{"compound": "ruthenium monoaluminide", "space_group": "Pm3̄m", "system": "Ti diffusing by the vacancy mechanism, starting from Ti on Ru's site and a vacancy of Ru, whose lowest pair has Ti moved to Al's site, rich limits set by the pure elements or spontaneous vacancies, ignoring other compounds", "method": "r2SCAN", "remark": "this method missed its lab check; an upper bound; diffusion in real samples may be far faster", "activation energy of diffusion with equilibrium vacancies, Ru-rich [eV]": 3.66, "activation energy of diffusion with equilibrium vacancies, Al-rich [eV]": 2.23}